DFT results

Within GFN1-xTB (tight binding), triclinic Al3Ga2NP4 (space group P1, #1) is found to have an average volume per atom of 19.6 Å3/atom.

Cs2TeCl4Br2 (space group I4/mmm) was studied in DFT (PBEsol), where its electron effective mass equals 0.52 m_0.

Within EAM (force field), monoclinic CuAu3Ag6 (space group C2, #5) is found to have a shear sound speed (polycrystalline) of 1.655 km/s and a θD from elastic constants of 218.5 K.

The (110) surface of HoNiBi (space group F-43m) (4.5 Å film) was studied in v2-sregTM, where its computed bandgap energy equals 0.00 eV.